ReZn (R-3m) / DFT-r2SCAN / E_form 0.04 eV per atom